crystal	symmetry	measured	functional	remark	result
Pt₂RhGa	Fmmm, No. 69	-	DFT-r2SCAN	-	Drude plasma energy ħΩ_p 3.45 eV; square root of the mean-square Fermi velocity 3.28 ×10⁵ m/s; resistivity–mean free path product (ρλ) 15.1 ×10⁻¹⁶ Ω m²; min. plasma freq. 3.18 eV; largest principal value of ωp 3.82 eV; figure of merit ρλ along the optimal transport axis 13.2 ×10⁻¹⁶ Ω m²
Pd₃Bi	P6₃/mmc, No. 194	-	DFT-r2SCAN	-	imaginary part of the dielectric constant due to interband transitions at 3 eV 12; imaginary part of the dielectric constant due to interband transitions at 5 eV 6.9
Hf₂CoRh	P4/mmm, No. 123	-	DFT-r2SCAN	-	average interband ε₂ between 800 and 2500 nm 28
Ta₃AsTe₃	P6₃/m, No. 176	-	DFT-r2SCAN	-	mean atomic volume 23.9 Å^3/atom
TbMg₂ Laves phase	-	-	DFT-r2SCAN	-	imaginary part of the dielectric constant due to interband transitions at 3 eV 11; imaginary part of the dielectric constant due to interband transitions at 5 eV 5.5
alpha-B2O3	P3121	density = 2.56 g/cm³ (B2O3-I (hexagonal)); B2O3 (amorphous): shear modulus = 6.9 GPa, Young's modulus = 17 GPa, Poisson's ratio = 0.26 (293 K), bulk modulus = 12.1 GPa (293 K)	DFT-r2SCAN	-	modulus of elasticity in shear 50.5 GPa; elastic modulus 114 GPa; Poisson's ratio (μ) 0.13; calculated density 2.53 g/cm^3; bulk modulus 43.3 GPa; A^U 1.2
Rh₂PdSn₄	R-3m, No. 166	-	DFT-r2SCAN	-	reflectance trough wavelength 560 nm; R at the reflectance dip 48 %
Rb₂YAcSe₄	P2/m, No. 10	-	r2SCAN+rVV10	-	enthalpy of formation -2.04 eV/atom
La4Zn3Si5	P-6m2	-	DFT-r2SCAN	-	Drude plasma energy ħΩ_p 2.91 eV; square root of the mean-square Fermi velocity 3.76 ×10⁵ m/s; resistivity–mean free path product (ρλ) 23.6 ×10⁻¹⁶ Ω m²; min. plasma freq. 1.80 eV; largest principal value of ωp 3.33 eV; figure of merit ρλ along the optimal transport axis 18.4 ×10⁻¹⁶ Ω m²
BaAg₄In₂	I4/mcm, No. 140	-	DFT-r2SCAN	-	mean Bader charge on barium atoms 1.26 e; mean Bader charge on silver atoms -0.38 e; mean Bader charge on indium atoms 0.13 e
CsLaTiO₄	P2₁/m, No. 11	-	DFT-HSE06	-	theoretical band gap 5.77 eV
Ba(PF₆)₂	P1, No. 1	-	r2SCAN+rVV10	-	effective mass of electrons at an angle of 3° to the crystallographic a axis 0.61 mₑ; effective mass of electrons (8° from the normal to the a–c plane) 0.72 mₑ; effective mass of electrons at an angle of 3° to the normal of the ab plane 0.98 mₑ
LaCu₂Si	P6₃/mmc, No. 194	-	DFT-r2SCAN	-	magnetization 0.087 T; spin polarization of the density of states at the Fermi level -31 %
Hf(O₂)(SO₄)	Pnma, No. 62	-	DFT-r2SCAN	-	mean atomic volume 13.6 Å^3/atom
Y₂Pt₂Ga	C2/c, No. 15	-	DFT-r2SCAN	-	imaginary part of the dielectric constant due to interband transitions at 0.5 eV 72; imaginary part of the dielectric constant due to interband transitions at 0.75 eV 50; imaginary part of the dielectric constant due to interband transitions at 1 eV 36; imaginary part of the dielectric constant due to interband transitions at 1.25 eV 28; imaginary part of the dielectric constant due to interband transitions at 1.5 eV 23; imaginary part of the dielectric constant due to interband transitions at 2 eV 15
Sc₂MgPt₃	P4/mmm, No. 123	-	DFT-r2SCAN	-	optical dielectric constant (real part, 633 nm) -9.1; imaginary part of the dielectric constant at a wavelength of 633 nm 10
CaPtGaSn	C2/m	-	DFT-r2SCAN	-	Drude plasma energy ħΩ_p 4.43 eV; square root of the mean-square Fermi velocity 7.35 ×10⁵ m/s; resistivity–mean free path product (ρλ) 19.6 ×10⁻¹⁶ Ω m²; min. plasma freq. 3.89 eV; largest principal value of ωp 5.18 eV; figure of merit ρλ along the optimal transport axis 14.7 ×10⁻¹⁶ Ω m²
Y₆MnGe₂S₁₄	P3, No. 143	-	DFT-r2SCAN	-	me* 3.20 mₑ
Fr₃LaBr₆	P4₂/m, No. 84	-	r2SCAN+rVV10	-	mean atoms-in-molecules (AIM) basin volume for Fr 43.2 Å³; mean atoms-in-molecules (AIM) basin volume for La 21.4 Å³; mean atoms-in-molecules (AIM) basin volume for Br 42.4 Å³
GdCl3	P63/m	-	DFT-r2SCAN	-	K/μ 1.93; longitudinal elastic wave velocity (vl) 3.82 km s⁻¹; sound velocity vT (shear mode) 2.12 km s⁻¹; vm 2.36 km s⁻¹; Debye temperature TD 242 K; amorphous limit of the lattice thermal conductivity 0.53 W m-1 K-1
BaLa₂MnS₅	I4/mcm, No. 140	-	DFT-r2SCAN	-	per-atom electron population of the occupied Ba(5p) states 6.0; Ba 5p-band center vs. VBM (occupied states) -12.73 eV; per-atom electron population of the occupied La(5d) states 1.8; per-atom electron population of the occupied La(4f) states 0.2; La 4f-band center vs. VBM (occupied states) -1.72 eV; per-atom electron population of the occupied Mn(3d) states 5.4
Sc4InC2Sb	P-6m2	-	DFT-r2SCAN	metallic, and in good metals electrons carry most of the heat	K/μ 1.55; longitudinal elastic wave velocity (vl) 6.03 km s⁻¹; sound velocity vT (shear mode) 3.55 km s⁻¹; vm 3.94 km s⁻¹; Debye temperature TD 445 K; amorphous limit of the lattice thermal conductivity 1.1 W m-1 K-1
CoGaTeO₆	P4₂nm, No. 102	-	r2SCAN+U	-	mean Bader charge on cobalt atoms 1.60 e; mean Bader charge on gallium atoms 2.07 e; mean Bader charge on tellurium atoms 3.46 e; mean Bader charge on oxygen atoms -1.19 e
NaFe2Mo2O8(OH)·H2O	Cm	-	r2SCAN+U	-	⟨μ_spin(Fe)⟩ including induced moments 4 μB
AgCd3Zr3F20	P63/m	-	DFT-r2SCAN	-	per-atom electron population of the occupied F(2p) states 5.6; F 2p-band center vs. VBM (occupied states) -2.72 eV
TaCuGe	Pnma, No. 62	-	DFT-r2SCAN	-	compression modulus 187 GPa
CaMn₄Ge₆	I-42m, No. 121	-	DFT-r2SCAN	-	largest sphere-integrated spin magnetic moment 2.98 μB; energy of the lowest competing magnetic order relative to the lowest altermagnetic order -70 meV per magnetic atom
MgF₂	Imma, No. 74	-	DFT-r2SCAN	-	shortest Mg–F bond length 1.87 angstrom
MnRhCuSn	F-43m, No. 216	-	DFT-r2SCAN	-	optical dielectric constant (real part, 633 nm) 0.88; imaginary part of the dielectric constant at a wavelength of 633 nm 14
Y₄CTe₃	Cmmm, No. 65	-	DFT-HSE06	-	theoretical SOC-corrected band gap 0.00 eV
Ca₂Zn₇In	P-4m2, No. 115	-	DFT-r2SCAN	-	Drude plasma energy ħΩ_p 6.41 eV; square root of the mean-square Fermi velocity 8.64 ×10⁵ m/s; resistivity–mean free path product (ρλ) 10.8 ×10⁻¹⁶ Ω m²; min. plasma freq. 5.84 eV; largest principal value of ωp 6.68 eV; figure of merit ρλ along the optimal transport axis 9.64 ×10⁻¹⁶ Ω m²
MgAg₄	I4/m, No. 87	-	DFT-r2SCAN	-	optical dielectric constant (real part, 633 nm) -18; imaginary part of the dielectric constant at a wavelength of 633 nm 2.1